{"compound": "Mo2C", "space_group": "Pbcn", "system": "B trapped at a vacancy of C", "method": "RPBE on rescaled r2SCAN geometries", "remark": "not checked against measurements", "log10 of the vacancies per host atom needed to trap half of the B (100 °C)": -23.0, "log10 of the vacancies per host atom needed to trap half of the B (400 °C)": -12.9, "log10 of the vacancies per host atom needed to trap half of the B (800 °C)": -8.3}